formula	space group	system	functional	work function [eV]
NiCu4 (110)	I4/m, No. 87	7.9 Å thick	HSE06	4.28
Mg5Ni (110)	P4/mmm, No. 123	6.6 Å thick	r2SCAN	3.74
MnHfSb2	P-3m1	(10-10) surface, 6.9 Å film	HSE12	4.77
MgRhSb (110)	F-43m, No. 216	6.6 Å thick	r2SCAN+SOC	4.27
Ti4GeSi	P4/mcc	(101) surface, 9.6 Å film	LDA	3.73
Ti4AuZn (110)	P4/mmm, No. 123	8.5 Å thick	r2SCAN	4.26
Ir3Co2 (10-11)	R-3m, No. 166	6.9 Å thick	PBEsol	5.07
Rh2InSn (100)	I4/mmm, No. 139	8.7 Å thick	WC	4.45